heavily carbon-doped InP (F-43m, 1.2×10²¹ dopant atoms/cm³ on 6.25% of the indium sites), periodic array of neutral dopants, at the undoped r2SCAN+rVV10 lattice, site symmetry 3m, no spin-orbit coupling by TASK on r2SCAN geometries (remark: not checked against measurements; another form is close in energy, and other methods may prefer it; the valence band edge is ill-defined) → doping-induced shift of the lowest level of the split valence band edge (minority spin) -0.044 eV, minority-spin spectral weight carried by the lowest level arising from the splitting of the valence band maximum (VBM) 56 %, energy shift on doping of the second-lowest component of the split valence band maximum in the minority-spin channel 0.212 eV, spectral weight of the next-to-lowest minority-spin level formed by the splitting of the top of the valence band 17 %